formula  symmetry  case  theory  remark  result
SnGe7B24  Cm  gap: HSE06, wavelength: 589, thickness: 500  r2SCAN with independent particles and HSE06's gap  -  spread of the onset of absorption between polarisations 0.03 eV; absorption coefficient at 589 nm 0.00 per μm; limiting solar efficiency of a film 500 nm thick 8.7 %; electronic permittivity by independent particles 10.32
TaHf6N8  Fm-3m  -  r2SCAN with the coupling to phonons  -  Sommerfeld coefficient γ in r2SCAN 17.69 mJ/(mol K²)
InCo2Sc  Pmma  -  r²SCAN  -  density 6.96 g/cm³; energy above competing phases 4 meV/atom; cohesive energy 4.25 eV/atom; states at Fermi level 0.54 per eV per atom
Ag2CoSnS4  I-4  temperature: 300  Boltzmann equation in r2SCAN+rVV10  without scattering by spins  mean lattice thermal conductivity at 300 K by the Boltzmann equation in r2SCAN 0.89 W/(m K); lattice thermal conductivity in its worst direction at 300 K by the Boltzmann equation in r2SCAN 0.81 W/(m K); ratio of the best direction's lattice thermal conductivity to the worst's at 300 K by the Boltzmann equation in r2SCAN 1.14
Ba2Nb3O9  P-3m1  -  r2SCAN, harmonic  -  lowest optical phonon at Γ (negative if imaginary) by r2SCAN 117 cm⁻¹; highest phonon at Γ without the LO shift by r2SCAN 772 cm⁻¹; lowest phonon among the waves that double the cell (negative if imaginary) by r2SCAN 79 cm⁻¹; most imaginary phonon (negative, or 0 if there is none) by r2SCAN 0 cm⁻¹; top of the phonon spectrum by r2SCAN 811 cm⁻¹; mean phonon frequency by r2SCAN 320 cm⁻¹
TiGe7O16  Cmmm  -  r²SCAN  -  formation energy -2.0 eV/atom
Al2Ru3Mo5  P4/mmm  -  r2SCAN, from the Fermi surface  -  mean plasma frequency 4.32 eV
CrGe2  I4/mmm  spin polarization neglected  r²SCAN  -  formation energy 0.2 eV/atom
chalcopyrite BeSiAs2  I-42d  -  r2SCANh  -  static dielectric constant 10
V11ReSi4  P-4m2  -  r²SCAN  -  magnetic moment 0.0 μB/atom
V2MgB6  P6/mmm  -  r²SCAN  -  density 4.23 g/cm³; energy above competing phases 25 meV/atom; cohesive energy 5.93 eV/atom; states at Fermi level 0.36 per eV per atom
Mg3Nb2N5  C2/m  -  r²SCAN  -  magnetic moment 0.0 μB/atom